Computed values

Sr8Mn3N8 (C2/m)
functional: r²SCAN
largest atom-resolved magnetic moment: 3.16 μB
μ0M: 0.03 T
absolute spin polarisation at the Fermi level: 91 %
ferromagnetic stabilization energy relative to the lowest competing magnetic order: -13 meV per magnetic atom

CuF (Fm-3m)
functional: r²SCAN
remark: the magnetic order is undecided
largest atom-resolved magnetic moment: 0.06 μB
μ0M: 0.03 T
absolute spin polarisation at the Fermi level: 85 %
ferromagnetic stabilization energy relative to the lowest competing magnetic order: 1.4 meV per magnetic atom

Hg2Ni2SF6 (Fd-3m)
functional: r²SCAN
largest atom-resolved magnetic moment: 1.73 μB
μ0M: 0.00 T
ferromagnetic stabilization energy relative to the lowest competing magnetic order: -23 meV per magnetic atom

CuIr2O6 (P321)
functional: r²SCAN
largest atom-resolved magnetic moment: 0.81 μB
μ0M: 0.30 T
absolute spin polarisation at the Fermi level: 31 %
ferromagnetic stabilization energy relative to the lowest competing magnetic order: -22 meV per magnetic atom

Sc7Mo12TcO48 (P1)
functional: r²SCAN
remark: the magnetic order is undecided
largest atom-resolved magnetic moment: 1.14 μB
μ0M: 0.02 T
ferromagnetic stabilization energy relative to the lowest competing magnetic order: 0.0 meV per magnetic atom

PbVO(P2O7) (P2_12_12_1)
functional: r2SCAN+U
largest atom-resolved magnetic moment: 0.74 μB
μ0M: 0.00 T
ferromagnetic stabilization energy relative to the lowest competing magnetic order: -1 meV per magnetic atom

GdBiS3 (Pnma)
functional: r²SCAN
remark: the magnetic order is undecided
largest atom-resolved magnetic moment: 6.98 μB
μ0M: 0.00 T
ferromagnetic stabilization energy relative to the lowest competing magnetic order: 0.0 meV per magnetic atom

Fe2GeO5 (P-1)
functional: r²SCAN
largest atom-resolved magnetic moment: 3.89 μB
μ0M: 0.00 T
ferromagnetic stabilization energy relative to the lowest competing magnetic order: -80 meV per magnetic atom